Crystal  Space group  Case  Theory  Remark  Result
Sc2N  R-3m  -  HSE06+D3(BJ)  -  calculated bandgap energy 0.00 eV
RbLiSnCl6  P312  under 1 GPa  DFT (PBEsol)  without LO-TO splitting  top zone-centre optical mode 328 cm-1
In4AlAs5  R3m  -  DFT (PBEsol)  -  formation energy per atom -0.22 eV/atom
HfCu3S4  P-43m  -  r2SCAN meta-GGA  -  lowest Γ-point phonon frequency excluding acoustic modes (imaginary reported as negative) 73.52 cm-1
BaPtZnIn  R3m  -  HSE12s+SOC  -  average volume per atom 26.9 Å^3/atom
GeSSe  Cc  -  MS1  doubtful  hole conductivity effective mass (directional harmonic mean) 0.687 m0
MgBi4O8  P-1  -2% (001) biaxial strain  HSE06 hybrid DFT  -  average volume per atom 14.9 Å^3/atom
Ti3CuAl2  P2/m  -  PET-OMat-S (machine-learned potential)  -  lowest Γ-point phonon frequency excluding acoustic modes (imaginary reported as negative) 109.3 cm-1
Ca4SeTe3  Cmmm  -  DFT-LDA  -  average volume per atom 28.5 Å^3/atom
LuC3O6H3  R3m  -  SevenNet-0 (machine-learned potential)  -  formation energy per atom -1.50 eV/atom
Mg2ZnCu2O5  Imm2  -  DFT-LDA  -  net magnetic moment μ 0.20 μ_B/atom
PdTeO3  P2_1/m  -1% (001) biaxial strain  rVV10  -  lowest Γ-point phonon frequency excluding acoustic modes (imaginary reported as negative) 84.41 cm-1
NbRh  P4/mmm  -  HISS  -  lowest Γ-point phonon frequency excluding acoustic modes (imaginary reported as negative) 163.3 cm-1
Li2HgGeS2Te2  Fmm2  -  DFT (PBEsol)  -  average volume per atom 25.2 Å^3/atom
In3GaP3As  Pm  under 2 GPa  DFT (PBEsol)  -  lowest Γ-point phonon frequency excluding acoustic modes (imaginary reported as negative) 50.19 cm-1
CaPbSSe  R3m  -  PET-OMAD-S (machine-learned potential)  -  Hill shear modulus 28.06 GPa; Hill-averaged Young's modulus 71.13 GPa; C11 82.27 GPa; C12 25.93 GPa; C13 40.54 GPa; C33 81.89 GPa
YB2  Cmcm  -  r2SCAN meta-GGA  -  electronic DOS in a window of about ±0.2 eV centered on the Fermi energy 0.413 states/eV per atom; direction-averaged ωp 4.495 eV; orientationally averaged ρλ figure of merit 13.38 10⁻¹⁶ Ω m²
Sr2CuIn3  Cm  -  PET-OMat-S (machine-learned potential)  -  lowest Γ-point phonon frequency excluding acoustic modes (imaginary reported as negative) 55.11 cm-1
Rb2Ca2AsSb  P4mm  -  PET-MAD-S 1.6 (machine-learned potential)  -  formation energy per atom -1.02 eV/atom
NaAuC2  P4/mmm  -  HSE06 hybrid DFT  -  D_calc 5.395 g/cm3; mean nearest-neighbour distance 1.803 angstrom; a-axis lattice constant 3.795 angstrom; cell length c 5.214 angstrom
GeSnS2Te2  P3m1  -  rVV10  -  bulk modulus K 33 GPa
Al4InNAs4  Imm2  -  r2SCAN+rVV10  -  formation energy per atom -0.58 eV/atom
RbBr2  I4/mmm  -  r2SCAN meta-GGA  without LO-TO splitting  top zone-centre optical mode 223 cm-1
NiAl  P2_13  -  PET-OMAD-S (machine-learned potential)  -  lowest Γ-point phonon frequency excluding acoustic modes (imaginary reported as negative) 159.6 cm-1